- beta-Si3N4 (P63/m), Ge on Si's site next to interstitial O, charge -1, spin 1/2, about C1 symmetry, nucleus: N with 3 Si at 1.74 to 1.75 Å, 2.54 Å from the atom with the most spin: HSE (remark: this charge is never the stable one) a_iso(¹⁴N) 5.23 MHz, dipolar hyperfine coupling T of ¹⁴N (A∥ = A_iso + 2T) 3.20 MHz, ¹⁴N quadrupole coupling constant e²qQ/h -2.40 MHz, nuclear quadrupole coupling asymmetry η 0.11, ∫(ρ↑ − ρ↓) dV over the atom's Voronoi cell 0.052 electrons, net s-electron spin within the atom's projector augmented-wave sphere 0.002 electrons